| Crystal | Space group | System | Functional | Remark | Result |
|---|---|---|---|---|---|
| NaCaP | F-43m | - | GGA-PBEsol | - | Voigt-Reuss-Hill Poisson ratio ν_VRH 0.242; longitudinal sound velocity vl (polycrystalline) 5.942 km/s; vt (polycrystal) 3.468 km/s; Debye temperature from elastic wave velocities 390.4 K |
| Rb₃ClBr₂ | P-3m1 | same cell size and shape as Cs₃ClBr₂ | WC | - | computed direct gap Eg,dir 4.011 eV |
| BaNi₃ | R-3m | -2% axial strain in the [0001] direction | HSE06 | without LO-TO splitting | maximum zone-center phonon frequency (no LO-TO splitting) 158 cm⁻¹ |
| ordered Hg₀.₂₅Cd₀.₇₅O | Pmmm | [010] axis strained by +3%, remaining dimensions unchanged | r2SCAN+D3(BJ)+SOC | - | total energy per atom referenced to zero strain 6.910 meV atom⁻¹; σ_uniaxial (tensile > 0) 5.323 GPa |
| ZrWTi₂Si₄ | Pm | - | HSE06 | - | computed VBM–CBM gap 0.00 eV |
| ordered CsKCdTe₁.₅Se₀.₅ | C2 | - | LDA | doubtful: it includes the strain energy of another functional's geometry | enthalpy of formation -0.70 eV atom⁻¹ |
| CoCu₂In₂ | P3m1 | - | PET-OMat-S (machine-learned potential) | without LO-TO splitting | maximum zone-center phonon frequency (no LO-TO splitting) 209 cm⁻¹ |
| niobium gallium carbide MAX phase | - | under biaxial strain of +2.4% in the (10-10) plane | GGA-PBEsol | without LO-TO splitting | maximum zone-center phonon frequency (no LO-TO splitting) 662 cm⁻¹ |